DFT results

| formula | symmetry | system | functional | remark | result |
|---|---|---|---|---|---|
| trigonal FeCo2 | P-3m1, #164 | - | HSE06 | - | DOS within ~0.2 eV of EF 0.387 states/eV per atom; spin polarisation in the vicinity of the Fermi level -39.77 %; max. atomic spin moment ms 3.246 Bohr magnetons |
| hexagonal CeAgPb | P63mc, #186 | (10-10) facet, thickness t = 8.4 Å | r²SCAN | - | DOS within ~0.2 eV of EF 2.338 states/eV per atom; spin polarisation in the vicinity of the Fermi level 86.55 %; max. atomic spin moment ms 0.811 Bohr magnetons |
| monoclinic BaWN3 | C2/m, #12 | (010) facet, thickness t = 7.7 Å | r²SCAN+SOC | doubtful: it includes the strain energy of another functional's geometry | surface energy 0.74 J m⁻² |
| Ca2Ir2RuAu | C2/m | - | r²SCAN | doubtful: the cell and its end members may not have kept one structure | energy of mixing ΔE_mix (reference states: CaIrAu and CaIrRu, both in space group Imma) -7.950 meV atom⁻¹ |